| compound | symmetry | system | theory | remark | result |
|---|---|---|---|---|---|
| Rh3W | P63/mmc | Ta incorporated on the W sublattice (Ta_{W}), site fraction 1/6 | WC | - | density of states within about 0.4 eV of the Fermi level 0.689 states/eV per atom |
| CsPo (11-20) | P63/mmc | film thickness 9.3 Å | HSE06 hybrid DFT | doubtful: it includes the strain energy of another functional's geometry | surface energy 0.20 J/m² |
| AlZn2SrSi (100) | I4mm | film thickness 10.6 Å | DFT-LDA | doubtful: it includes the strain energy of another functional's geometry | surface energy 1.08 J/m² |
| NiPt2 (001) | I41/amd | film thickness 17.1 Å | r2SCAN+rVV10 | - | work function 5.50 eV |
| Bi3AgO4Br2 (110) | Amm2 | film thickness 7.8 Å | DFT (PBEsol) | - | calculated smallest direct gap 1.695 eV |
| NiK2Br5 | I4mm | neutral K interstitial (K_{i}), vs. pure elements, 32 atoms/cell | r2SCAN meta-GGA | doubtful | defect formation energy -3.37 eV |
| CrB-type manganese monoboride (100) | - | film thickness 8.7 Å | r2SCAN meta-GGA | - | density of states within about 0.2 eV of the Fermi level 0.500 states/eV per atom; spin polarisation near the Fermi level -23.50 %; largest spin moment on one atom 3.473 μB |
| Cu2Ta3 | I4/mmm | neutral Ta vacancy (V_{Ta}) (9-fold site), 25-atom host supercell, Cu-rich regime | DFT-LDA | doubtful: it includes the strain energy of another functional's geometry | defect formation energy 3.59 eV |
| SnGe5SeTe5 | Pm | Bi substituting for Sn, 1 in 4 | r2SCAN meta-GGA | doubtful | substitution energy 0.78 eV |
| Sn4Ge4AsO15 | Imm2 | - | r2SCAN meta-GGA | - | largest spin moment on one atom 0.456 μB |
| In4Se3S | R3m | neutral In vacancy (site 4 of 4), 32-atom cell, from the pure elements | MACE-MPA-0 (machine-learned potential) | doubtful: it includes the strain energy of another functional's geometry | defect formation energy 1.85 eV |
| Al3ZnNb2 | P63/mmc | - | PET-MAD-S 1.6 (machine-learned potential) | - | bulk modulus 140 GPa |
| Co3Al3Pt2Ir4 | I4/mmm | - | r2SCAN-L | - | net moment 0.37 μB per atom |
| SnInAg5 | C2/c | neutral In vacancy (V_{In}), vs. pure elements, 28 atoms/cell | DFT (PBEsol) | - | defect formation energy 1.13 eV |
| Ni3Au2In2 | R-3m | (0001) surface, 20.0 Å film | rMS-RPBEl | - | density of states within about 0.2 eV of the Fermi level 0.555 states/eV per atom |
| AlCoTi (10-10) | P63/mmc | film thickness 7.2 Å | r2SCAN meta-GGA | - | work function 3.27 eV |
| Ge6TeSe5 (010) | Cm | film thickness 5.9 Å | DFT (PBEsol) | - | electron affinity 4.10 eV |
| Pd2ZrSi2 (010) | Cmc21 | film thickness 11.2 Å | HSE06 hybrid DFT | - | calculated band gap 0.00 eV |
| AlIn2P3 | Pm | Zn incorporated on the Al sublattice (Zn_{Al}) (site 2 of 2), site fraction 1/4 | HSE06 hybrid DFT | - | calculated widest gap near the Fermi level 1.976 eV; calculated gap between filled and empty levels 0.000 eV |
| CuPt6Co5 | - | slab cut parallel to the (010) plane, ~11 Å thick ({110} of the parent tetragonal lattice) | HSE06 hybrid DFT | doubtful: the cells may be in different spin or electronic states, so their differences needn't come from the stated change | work function 4.85 eV |
| Al7P3As4 | R3m | neutral Al vacancy (V_{Al}) (site 5 of 7), vs. pure elements, 42 atoms/cell | rMS-RPBEl | doubtful: it includes the strain energy of another functional's geometry | defect formation energy 4.24 eV |
| RhTi2 | I4/mmm | Ca incorporated on the Rh sublattice (Ca_{Rh}), 20% Ca doping | r2SCAN meta-GGA | - | lattice constant a 3.130 Å; lattice constant c 9.879 Å; mean distance from the doped site to its 8 nearest neighbours 2.826 Å; change in volume per atom 6.118 % |
| PdFr2Br6 | Fm-3m | neutral Br vacancy (V_{Br}), 36 atoms per supercell | SCAN+rVV10 | - | calculated widest gap near the Fermi level 0.586 eV; calculated gap between filled and empty levels 0.586 eV |
| ZnPtSr (100) | P4/nmm | film thickness 10.8 Å | GAM | - | work function 3.07 eV |